{"compound": "excess carbon atom in a-Ru₈₀P₂₀", "system": "in a single cell, at the most stable site, nearest Ru atoms at 2.00, 2.01, 2.02, 2.08, 2.10, 2.24 Å, bare DFT energy without ZPE", "method": "r2SCAN meta-GGA", "remark": "not checked against measurements; a learned potential made the glass", "solution energy at the most stable site (per atom, from diamond) [eV]": 0.51}